Simulation summary

Crystal & Symmetry & Case & Theory & Remark & Result \\
\hline
CaLaIrZn & Amm2, no. 38 & uniaxial strain ∥ [001]: -2.25%, transverse dimensions constant & r²SCAN & - & average distance from each atom to its closest neighbor 2.816 Å; shortest center-to-vertex distance in the Ca coordination polyhedron 3.063 Å; longest center-to-vertex distance in the Ca coordination polyhedron 3.196 Å \\
ordered In$_{0.875}$Al$_{0.125}$Sb & Amm2, no. 38 & - & vdW-DF3-opt1 & doubtful: it includes the strain energy of another functional's geometry & ΔE$_f$ -0.08 eV/atom \\
Cd$_2$Hg$_4$S$_3$Se$_3$ & Cm, no. 8 & biaxially strained by -2.4% in the (100) plane & WC & - & cell volume per atom 26.9 Å³ per atom \\
K$_2$NbBr$_2$I$_4$ & I4/mmm, no. 139 & - & GGA-PBEsol & without LO-TO splitting & maximum zone-center phonon frequency (no LO-TO splitting) 252 cm⁻¹ \\
CrRu$_2$ & C2/m, no. 12 & - & revTPSS & - & density of states N(E) averaged over approximately E$_F$ ± 0.2 eV 1.023 states/eV per atom \\
K$_4$AuI$_2$Cl & Cmmm, no. 65 & - & GW (G0W0@r2SCAN) & - & calculated bandgap energy 5.25 eV \\
CsRbAgBi & P2$_1$/m, no. 11 & - & GGA-PBEsol & - & Hill shear modulus 6.26 GPa; E$_{Hill}$ 16.46 GPa; Poisson's ratio (Voigt–Reuss–Hill average) 0.314; polycrystalline longitudinal elastic wave velocity v$_l$ 2.042 km/s; transverse acoustic velocity v$_T$ in polycrystalline form 1.063 km/s \\
MgLuNi$_4$ & F$\bar{4}$3m, no. 216 & - & r²SCAN & - & cell volume per atom 13.6 Å³ per atom \\
Sr2Zn4Ga3Sn & P-4m2 & +1.2% biaxial strain in the (110) plane & r²SCAN & - & calculated bandgap energy 0.00 eV \\
TiSb$_3$P & Pm, no. 6 & - & optPBE-vdW & - & density of states N(E) averaged over approximately E$_F$ ± 0.2 eV 0.650 states/eV per atom \\
TiBi$_2$AlO$_6$ & R3, no. 146 & - & BEEF-vdW & - & cell volume per atom 12.3 Å³ per atom \\
Sc5Ge3 & P63/mcm & +1.5% biaxial strain in the (0001) plane & r2SCAN+SOC & - & calculated bandgap energy 0.00 eV \\
MnFe$_2$Ni$_8$ & C2/m, no. 12 & +3.6% strain applied along the [100] axis & TM & - & magnetization M 1.27 Bohr magnetons per atom \\
LuInCl$_6$ & C2/c, no. 15 & - & r2SCAN+D3(BJ) & - & effective mass of electrons 0.98 m₀ \\
ScAl$_6$BN$_8$ & P3m1, no. 156 & - & HSE & - & calculated E$_g$^dir 4.304 eV \\
Pb$_2$CdBr$_6$ & P$\bar{3}$1m, no. 162 & -1.5% strain applied along the [11$\bar{2}$0] axis & rev-vdW-DF2 & - & cell volume per atom 33.4 Å³ per atom \\